Calculated properties

Formula	Space group	Case	Method	Remark	Result
ordered Zr0.75Ti0.25S2	R-3m	hole carriers	r²SCAN+SOC	The undoped crystal's own electrons and holes change the coefficient by 10 μV/K or more up to 10¹⁸ per cm³ at 600 K and up to 10¹⁹ at 900 K, and the second set's often at heavier doping and lower temperature too. Those values hang on the gap, and on giving electrons and holes the same relaxation time. r2SCAN usually makes a gap too narrow. HSE06 gives these bands a gap of 1.28 eV	Seebeck coefficient at 600 K (doping 1e+18 per cm³) 672 μV/K; Seebeck coefficient at 600 K (doping 1e+19 per cm³) 488 μV/K; Seebeck coefficient at 600 K (doping 1e+20 per cm³) 291 μV/K; Seebeck coefficient at 600 K (doping 1e+21 per cm³) 113 μV/K
laffittite (AgHgAsS3)	-	n-type conduction	r²SCAN+SOC	-	Seebeck coefficient at 600 K (doping 1e+18 per cm³) -531 μV/K; Seebeck coefficient at 600 K (doping 1e+19 per cm³) -334 μV/K; Seebeck coefficient at 600 K (doping 1e+20 per cm³) -150 μV/K; Seebeck coefficient at 600 K (doping 1e+21 per cm³) -57 μV/K
BaMg4Ge3	P4/mmm	holes	r²SCAN+SOC	The undoped crystal's own electrons and holes change the coefficient by 10 μV/K or more up to 10²⁰ per cm³ at 300 K, up to 10²¹ at 600 K and up to 10²¹ at 900 K, and the second set's often at heavier doping and lower temperature too. Those values hang on the overlap, and on giving electrons and holes the same relaxation time. r2SCAN can close a real gap. HSE06 gives these bands no gap	Seebeck coefficient at 600 K (doping 1e+18 per cm³) 38 μV/K; Seebeck coefficient at 600 K (doping 1e+19 per cm³) 40 μV/K; Seebeck coefficient at 600 K (doping 1e+20 per cm³) 58 μV/K; Seebeck coefficient at 600 K (doping 1e+21 per cm³) 81 μV/K
β′-MoO3	P21/c	holes	r²SCAN+SOC	-	Seebeck coefficient at 600 K (doping 1e+18 per cm³) 780 μV/K; Seebeck coefficient at 600 K (doping 1e+19 per cm³) 582 μV/K; Seebeck coefficient at 600 K (doping 1e+20 per cm³) 383 μV/K; Seebeck coefficient at 600 K (doping 1e+21 per cm³) 186 μV/K
scandium niobate	C2/m	hole carriers	r²SCAN+SOC	The holes are so heavy that they may hop rather than move in bands, which the calculation assumes	Seebeck coefficient at 600 K (doping 1e+18 per cm³) 864 μV/K; Seebeck coefficient at 600 K (doping 1e+19 per cm³) 666 μV/K; Seebeck coefficient at 600 K (doping 1e+20 per cm³) 468 μV/K; Seebeck coefficient at 600 K (doping 1e+21 per cm³) 267 μV/K
Ba3AsN	P6_3/mmc	hole carriers	r²SCAN+SOC	The undoped crystal's own electrons and holes change the coefficient by 10 μV/K or more up to 10¹⁸ per cm³ at 900 K, and the second set's often at heavier doping and lower temperature too. Those values hang on the gap, and on giving electrons and holes the same relaxation time. r2SCAN usually makes a gap too narrow. HSE06 gives these bands a gap of 1.40 eV	Seebeck coefficient at 600 K (doping 1e+18 per cm³) 478 μV/K; Seebeck coefficient at 600 K (doping 1e+19 per cm³) 287 μV/K; Seebeck coefficient at 600 K (doping 1e+20 per cm³) 142 μV/K; Seebeck coefficient at 600 K (doping 1e+21 per cm³) 100 μV/K
BaTiN2	P4/nmm	hole carriers	r²SCAN+SOC	The undoped crystal's own electrons and holes change the coefficient by 10 μV/K or more up to 10¹⁸ per cm³ at 900 K, and the second set's often at heavier doping and lower temperature too. Those values hang on the gap, and on giving electrons and holes the same relaxation time. r2SCAN usually makes a gap too narrow. HSE06 gives these bands a gap of 1.74 eV	Seebeck coefficient at 600 K (doping 1e+18 per cm³) 734 μV/K; Seebeck coefficient at 600 K (doping 1e+19 per cm³) 537 μV/K; Seebeck coefficient at 600 K (doping 1e+20 per cm³) 339 μV/K; Seebeck coefficient at 600 K (doping 1e+21 per cm³) 146 μV/K
AuAlTe	C2/m	hole carriers	r²SCAN+SOC	The undoped crystal's own electrons and holes change the coefficient by 10 μV/K or more up to 10²⁰ per cm³ at 300 K, up to 10²⁰ at 600 K and up to 10²⁰ at 900 K, and the second set's often at heavier doping and lower temperature too. Those values, of which some even have their sign reversed, hang on the overlap, and on giving electrons and holes the same relaxation time. r2SCAN can close a real gap. HSE06 gives these bands no gap	Seebeck coefficient at 600 K (doping 1e+18 per cm³) -13 μV/K; Seebeck coefficient at 600 K (doping 1e+19 per cm³) -12 μV/K; Seebeck coefficient at 600 K (doping 1e+20 per cm³) -3 μV/K; Seebeck coefficient at 600 K (doping 1e+21 per cm³) 36 μV/K
α-LiFeO2-type lithium indium oxide	-	n-type conduction	HSE06+SOC	-	Seebeck coefficient at 600 K (doping 1e+18 per cm³) -431 μV/K; Seebeck coefficient at 600 K (doping 1e+19 per cm³) -238 μV/K; Seebeck coefficient at 600 K (doping 1e+20 per cm³) -84 μV/K
Ag3SbSe2S2	C2	holes	HSE06+SOC	-	Seebeck coefficient at 600 K (doping 1e+18 per cm³) 589 μV/K; Seebeck coefficient at 600 K (doping 1e+19 per cm³) 394 μV/K; Seebeck coefficient at 600 K (doping 1e+20 per cm³) 225 μV/K; Seebeck coefficient at 600 K (doping 1e+21 per cm³) 119 μV/K
PuBr3-type neodymium bromide	-	n-type conduction	r²SCAN+SOC	-	Seebeck coefficient at 600 K (doping 1e+18 per cm³) -595 μV/K; Seebeck coefficient at 600 K (doping 1e+19 per cm³) -397 μV/K; Seebeck coefficient at 600 K (doping 1e+20 per cm³) -207 μV/K; Seebeck coefficient at 600 K (doping 1e+21 per cm³) -69 μV/K
Ba2TaO3N	Cmcm	n-type conduction	r²SCAN+SOC	-	Seebeck coefficient at 600 K (doping 1e+18 per cm³) -540 μV/K; Seebeck coefficient at 600 K (doping 1e+19 per cm³) -342 μV/K; Seebeck coefficient at 600 K (doping 1e+20 per cm³) -146 μV/K